Calculated properties

| crystal | space group | method | result |
|---|---|---|---|
| Ba₄ZrSb₄ | No. 2 | DFT-r2SCAN | shear modulus 11 GPa; Young's modulus 29 GPa |
| Hf5NbN6 | C2/m | DFT-r2SCAN | net magnetic moment 0.00 μB/atom |